* aqueous half-reaction [Cu(CH2N5)2(H2O)3] + e⁻ ⇌ [Cu(CH2N5)2]⁻ + 3 H2O, ligand, in any protonation state: 5-aminotetrazolate: PBE0-D3(BJ)/SMD//B3LYP-D4 with no outer waters and a literature proton hydration energy (remark: the same calculation in ωB97M-V/SMD missed its lab check; the method's mean absolute error on like measurements is 0.38 V) standard reduction potential vs SHE 0.66 V
* W(110) (clean surface), surface W atom (bonded to 10 W, and to 2 C and Ru of the adsorbate; 0.1 Å below the adsorbate-free surface's top heavy atom) beside reacted tricarbonyl(1,3-cyclohexadiene)ruthenium (split into C8H8O2Ru (on W) and CO (on W)), adsorbate coverage of 0.88 per nm²: r2SCAN on r2SCAN+rVV10 geometries (remark: other products may be lower) Bader charge of W (ground state) 0.43 e, Bader charge of W (with the core hole, counting its charge) -0.17 e